Computed values

Compound	Space group	System	Functional	Remark	Result
cubic Cu	Fm-3m, #225	Mn_Cu–F_Cu defect pair, 108-site supercell, r = 4.59 Å, lattice-site spacing 4.37 Å, no neighbours of the host in common	PBEsol on rescaled r2SCAN geometries	the same calculation in r2SCAN missed its lab check on indium's pairs in Cu and Ag	binding energy (positive for attraction) 0.023 eV
hexagonal Ru	P63/mmc, #194	Al_Ru–S_Ru defect pair, 96-site cell, d_pair = 3.02 Å, site-to-site distance 2.65 Å, 2 host neighbors in common	PBEsol on rescaled r2SCAN geometries	the same calculation in r2SCAN missed its lab check on indium's pairs in Cu and Ag; the interaction reaches far, so further shells and periodic images may matter	binding energy (positive for attraction) 0.334 eV
single Ca adatom on a free-standing pristine 1T-ZrS2 monolayer	-	-	r2SCAN+rVV10	this method missed its lab check	depth of the deepest binding site below the free-atom energy (positive if bound) 4.15 eV; formation energy at the most stable site, referenced to bulk Ca -1.91 eV
one Sc atom on substrate-free monolayer 1H-MoTe2 with one vacant Mo site	-	-	HSE06+rVV10 on r2SCAN+rVV10 geometries	the same calculation in r2SCAN+rVV10 missed its lab check	depth of the deepest binding site below the free-atom energy (positive if bound) 8.89 eV; ETS (through-sheet penetration, free atom = 0) -4.34 eV; ΔE_min (ref. adatom on pristine sheet) -7.32 eV; energy of the penetration transition state referenced to the adatom on the pristine sheet -2.77 eV